DFT results

We ran r²SCAN on La₂YO₃ (P-3m1) and found that its density of states within about 0.2 eV of the Fermi level is 0.466 states/eV per atom.
When LiTlS (P4/nmm) is calculated with vdW-DF2, the elastic constant C13 is 13.87 GPa, the elastic constant C33 is 18.58 GPa, the elastic constant C44 is 2.93 GPa, the Poisson's ratio (Hill average) is 0.333, the longitudinal speed of sound in a polycrystal is 2.304 km/s and the transverse speed of sound in a polycrystal is 1.153 km/s.